With DFT-PBEsol, we obtain for RuRh in Cmmm, No. 65 a DOS near E_F (about ±0.2 eV) of 1.708 states/eV per atom and a mean carrier speed at the Fermi energy of 3.958 10⁵ m/s.